Computed values

[LDA] 2H-WSSe in P63mc, freestanding sheet, layer number N = 1: formation energy = -0.8 eV per atom
[GGA-PBE] PtAu in R-3m, (10-10) surface, 5.7 Å film (remark: doubtful: it includes the strain energy of another functional's geometry): surface energy = 1.2 J/m²
[GLLB-SC] SnPbGe2Bi4Te10 in P1: theoretical band gap = 0.4 eV
[LDA] LaIrSi3 in I4mm, (100) surface, 8.5 Å film: work function = 4.4 eV